Calculated properties

Q: What does HISS + transition-state theory with r²SCAN prefactors give for oxygen vacancy (V_O) in low-density amorphous InGaZnO4 (ρ = 5.24 g/cm³) (168-atom sample no. 3) (remark: a learned potential made the glass; not checked against measurements; corrected for the glass's own relaxation)?
A: The activation energy of the defect's diffusivity (charge +2, 100 to 400 °C) is 1.77 eV and the log10 of the diffusivity's Arrhenius prefactor in cm²/s (charge +2, 100 to 400 °C) is -0.1.

Q: What does LDA on r²SCAN+rVV10 geometries give for the Pt(111)/wz-AlN(0001)/Pt(111) heterostructure under short-circuit conditions (8 cation planes thick, fcc Pt strained to fit the film, abrupt single-domain model, with 1/3 N removed and 1/3 O added for each outermost cation at its top interface, polarized toward the top interface) (remark: not checked against measurements; an electrode reconstructed; an electrode reconstructed in the reference capacitor)?
A: The shift of the top interface's electron barrier from the stoichiometric interface's is -0.72 eV.

Task: estimate the hybrid DFT (HSE06) result for wz-ZnS with a cation-site Ca concentration of 25% (stress-free, one quasi-random Zn36Ca12S48 cell) (remark: this method missed its lab check).
Answer: theoretical band gap (counting any defect levels) 3.4 eV

Q: What does harmonic transition-state theory on r²SCAN+rVV10//rev-vdW-DF2 give for the reaction Ni(Cp)* + H* → Ni* + CpH* on Ni/Si-terminated NiSi(010) (axes b < a < c) (remark: the same calculation in rev-vdW-DF2 missed its lab check on barriers; the surface itself rearranges; the saddle is only one stage's, and another may be higher; DFT didn't follow the whole path)?
A: The log10 of the forward rate constant in s⁻¹ (200 °C, per site at unit coverages) is 2.5, the log10 of the forward rate constant in s⁻¹ (300 °C, per site at unit coverages) is 4.2, the log10 of the forward rate constant in s⁻¹ (400 °C, per site at unit coverages) is 5.5 and the log10 of the backward rate constant in s⁻¹ (300 °C, per site at unit coverages) is 3.5.

Q: What does hybrid DFT (HSE06) give for the Ga_Si-Al_Si associate in alpha-quartz silicon dioxide (charge -1, spin 1/2, about C1 symmetry, nucleus: Si with 4 O at 1.58 to 1.62 Å, 3.4 Å from the atom with the most spin) (remark: the isotropic part lacks core polarization)?
A: The isotropic ²⁹Si hyperfine coupling a is 0.97 MHz and the axial ²⁹Si hyperfine coupling b (A∥ = a + 2b) is -0.38 MHz.

Q: What does DFT-PBEsol give for La at the coincidence boundary between Cu (111) and Ru (0001) (one solute atom per 0.72 nm², matched at 13:12 surface cells, rotated by 16.1°, Ru strained by -2.7% and -2.7%) (remark: the same calculation in r2SCAN missed its lab check; an idealized interface, with no sites tried inside the Ru; the conductor would break within itself first)?
A: The Rice-Wang change in the work of separation per solute atom (negative if embrittling) (solute on the Cu fracture surface) is -1.91 eV.

Q: What does transition-state theory on RPBE//r²SCAN+rVV10 give for the etch step *SbH + HCl(g) → Cl (on 1 Ga) + *SbH-H (HCl splitting its H-Cl bond; once the site has reacted with 1 HCl) on clean (110) facet of GaSb (1.58 nm² cell) (remark: not checked against measurements)?
A: The log10 of the rate of crossing the barrier in s⁻¹ (from the gas at 1 Torr, per free site, 25 °C) is -5.7, the log10 of the rate of crossing the barrier in s⁻¹ (from the gas at 1 Torr, per free site, 250 °C) is -1.9 and the log10 of the rate of crossing the barrier in s⁻¹ (from the gas at 1 Torr, per free site, 600 °C) is 0.2.

Task: estimate the ωB97M-V/SMD//B3LYP-D4 result for the second transition state in the aqueous oxidation of the Si-H bond of Si(SiH3)2(OH)-H (a cluster model of silicon) by H2O2 with NH3 (3 further explicit waters, etchant at 1 mol/L, its parts already together, multistep oxidation; at this point: H-O forms, Si-H breaks and O-O breaks).
Answer: Si-H Wiberg bond order (bond to the leaving group) 0.60, intrinsic atomic orbital charge on the central Si 0.93 e and intrinsic atomic orbital charge on the leaving H -0.14 e